Computed values

According to r2SCAN+rVV10, Zn4InP5 (P-3m1) has a density of 4.55 g/cc, an energy above the convex hull of competing phases of 271 meV atom⁻¹, an E_coh of 2.73 eV atom⁻¹ and a density of states at the Fermi level of 0.38 per eV per atom. At the r²SCAN level, gallium (Ga) (Cmcm) shows a net magnetization of 0.00 μB/atom.